Computed values

TaNb2Zn (space group P4/mmm) was studied in r²SCAN, where its elastic constant (C11) equals 219 GPa, its elastic constant (C12) equals 181 GPa, its elastic constant (C13) equals 122 GPa, its elastic constant (C33) equals 239 GPa, its elastic constant (C44) equals 62.9 GPa and its elastic constant (C66) equals 77.7 GPa.